r2SCAN+D3(BJ) gives RbAgSi2 (P4/mmm) (remark: doubtful) a total (electronic + ionic) dielectric constant of 6.
r²SCAN gives Rb2TiBr4Cl2 (I4/mmm) a total (electronic + ionic) dielectric constant of 8.
PBEsol predicts that Ca2Li2SeTeF2 (P4mm) has a total (electronic + ionic) dielectric constant of 13.
PBEsol predicts that YSc2InN4 (I-4m2) (remark: doubtful) has a total (electronic + ionic) dielectric constant of 74.
PBEsol gives LuAlB2O6 (R-3) a total (electronic + ionic) dielectric constant of 11.
In the lab, unstrained MgSiO3 (enstatite, Pbca) shows a static permittivity of 8.23. r²SCAN gives CaIrO3-type magnesium metasilicate ([010] axis strained uniaxially by +1%) a total (electronic + ionic) dielectric constant of 14.
PBEsol predicts that TiSi4C5 (I-4) (+1.2% biaxial strain in the (001) plane) has a total (electronic + ionic) dielectric constant of 14.
r2SCAN+D3(BJ)-ATM gives Na2GeMoN4 (I-4) ([001] axis strained uniaxially by +1.6%) a total (electronic + ionic) dielectric constant of 12.
Measurements on unstrained SiC (cubic) find a static permittivity of 9.72 (298 K, from infrared). r²SCAN predicts that 27R-carborundum (under biaxial strain of -1.6% in the (0001) plane) has a total (electronic + ionic) dielectric constant of 10.
r²SCAN gives ordered Al0.75Ga0.25O (P1) (under uniaxial strain of +2.4% in the [001] direction, other dimensions fixed) a total (electronic + ionic) dielectric constant of 7.
r²SCAN predicts that K2ZnSiS4 (I-4) has a total (electronic + ionic) dielectric constant of 9.
PBEsol predicts that ZnSiN2 (I-42d) (+2.4% biaxial strain in the (001) plane, other dimensions held) has a total (electronic + ionic) dielectric constant of 10.